Formula, Space group, System, Theory, Remark, Result
Ba5Al6, P-6m2, -, rev-vdW-DF2, -, density of states within about 0.4 eV of the Fermi energy 0.686 states/eV per atom
Mg3Ga2SnO8, Cm, "neutral V_Ga center (site 2 of 2), relative to the pure elements, supercell of 28 atoms", r²SCAN+D3(BJ)-ATM, -, formation energy E_f 9.65 eV
CuPt-type PdAg, -, "neutral V_Pd center, Pd-rich environment, 32 atoms per supercell", PBEsol, -, formation energy E_f 1.60 eV
Ta6Co7 (10-11), R-3m, slab thickness = 4.1 Å, MACE-MPA-0 (machine-learned potential), -, surface energy γ 2.89 J/m2
GdNbO4, C2/c, -, PBEsol+U, -, maximum site-projected spin moment 6.847 μ_B
WVO4, Pmn21, "(100) surface, 7.0 Å film", HSE06, -, maximum site-projected spin moment 1.651 μ_B
CsPbCl2Br (101), P4/mbm, slab thickness = 9.4 Å, r2SCAN, -, electron affinity (EA) 2.54 eV
MgGa3, Pm-3m, -, LDA, doubtful: it includes the strain energy of another functional's geometry, heat of formation -0.09 eV atom⁻¹
SrGa2Al6, P4/mmm, "Si_Al center (site 2 of 3), 1-in-24 replacement", HSE06, -, density of states within about 0.4 eV of the Fermi energy 0.377 states/eV per atom
In2Ga3AlAs6, Pmm2, "Sn_As center (site 4 of 4), 1-in-12 replacement", LDA, -, calculated E_LUMO − E_HOMO 0.000 eV
Mg3V2O8, Cmce, "Sn_V center, 1-in-4 replacement", PBEsol, -, substitution energy 5.76 eV
ordered TaWSe3.5Te0.5, Pm, "Nb_Ta center (next to 5 Se and 1 Te), 1-in-4 replacement", BEEF-vdW, doubtful: it includes the strain energy of another functional's geometry, substitution energy -0.25 eV
AuCu3Sn4, P-3m1, "(10-10) surface, 3.6 Å film", r2SCAN, -, surface energy γ 0.64 J/m2
MnIr2Ni6 (001), P-1, slab thickness = 10.8 Å, r²SCAN+rVV10, not the ground state, magnetization M 1.01 μB per atom
MgPt8, I4/mmm, -, r2SCAN, -, heat of formation -0.30 eV atom⁻¹
In2SiS3, P-1, "ultrathin sheet, 1L", rVV10, -, ionisation energy 5.23 eV
Ti6CoCu5, C2/m, -, PBEsol, -, magnetization M 0.14 μB per atom
Hg4Zn2Se3Te3, P3m1, "Cu_Zn center (next to 4 Se), 1-in-6 replacement", MACE-MPA-0 (machine-learned potential), -, substitution energy 0.93 eV
Sc3Rh2, -, "(0001) thin film, approximately 11 Å thick", PBEsol, -, unit-cell edge length a 4.463 Å; mean NN distance 2.682 Å; height difference Δz between the highest and lowest atoms 9.078 Å
HfZrTaSi6, P2, -, HSEsol, -, density of states within about 0.4 eV of the Fermi energy 0.218 states/eV per atom
LuCu2Si2 (100), I4/mmm, slab thickness = 3.9 Å, PBEsol, -, work function φ 4.24 eV
Zr3Ir4, R-3, "Mn substituting for Ir (14-fold site), 1 in 16", r2SCAN, -, density of states within about 0.4 eV of the Fermi energy 0.584 states/eV per atom; spin polarization near E_F 1.23 %; cell spin magnetic moment 5.887 μ_B; maximum site-projected spin moment 4.098 μ_B
RbYTlInI6, R3, -, MS-PBEl, doubtful, electron effective mass 2.16 m₀
MgAg3ZnGa, P2_1/m, -, r²SCAN-L, doubtful: it includes the strain energy of another functional's geometry, heat of formation -0.03 eV atom⁻¹